compound & case & functional & remark & work function Φ of the uncoated substrate [eV] \\
\hline
bare Ta(110) & ordered monolayer of the amine C6H7N (R-NH2 → RNH2*, R = phenyl), 5.21 molecules per nm², 2 per cell & r2SCAN+rVV10 on rev-vdW-DF2 geometries & not checked against measurements & 5.02 \\
Ir(111) (clean surface) & ordered monolayer of the sulfonic acid C6H6O3S (R-SO3H → RSO3* + ½ H2, R = phenyl), 3.93 molecules per nm², 2 per cell & rev-vdW-DF2 & not checked against measurements & 5.79 \\
Rh(111) (clean surface) & ordered monolayer of the carboxylic acid C11H5F17O2 (R-COOH → RCOO* + ½ H2, R = 1H,1H,2H,2H-perfluorodecyl), 2.68 molecules per nm², 1 per cell & optB88-vdW on rev-vdW-DF2 geometries & not checked against measurements; noisy by about 0.05 eV & 5.46 \\
bare Al(111) & ordered monolayer of the phosphonic acid C6H7O3P (R-PO(OH)2 → RPO3H* + ½ H2, R = phenyl), 4.15 molecules per nm², 2 per cell & BEEF-vdW on rev-vdW-DF2 geometries & not checked against measurements & 4.27 \\